Simulation summary

HSE run on regular Si–Si pair bond in the near-interface region of SiO2 on Si(001), 1.6 Å deep in the Si from interface 2, site with 1 O and 3 Si bonds (remark: one site in one model) finished: total spin magnetization in charge state 0 = 0.00 μ_B, smallest Si-Si interatomic distance across the vacant site (charge state 0) = 2.31 Å